The reaction Hf(NMe2)4 → C8H23HfN4* + H* (by C-H scission; Hf(NMe2)4 = tetrakis(dimethylamido)hafnium) at a full inhibitor layer of acetic acid (bound by AcOH → C2H3O2* + ½ H2; 6.8 per nm²) on pristine Co(0001) (supercell area of 1.47 nm²) was studied in optB88-vdW//r2SCAN+rVV10 (remark: not checked against measurements; the inhibitors move aside, over an unknown barrier), where its transition-state energy (relative to the separated reactants) equals 1.07 eV and its activation barrier (from the adsorbed state) equals 1.89 eV.